Task: estimate the r2SCAN on r2SCAN+rVV10 geometries result for a surface Hf atom (bonded to 3 O and 4 F; 2.7 Å below the surface's top heavy atom) of a-HfO2 (6.7 F/nm²) (remark: one small patch, and a learned potential made the glass; the surface is metastable, as it has a lower form).
Answer: Bader charge of Hf (ground state) 2.71 e and Bader charge of Hf (with the core hole, counting its charge) 2.88 e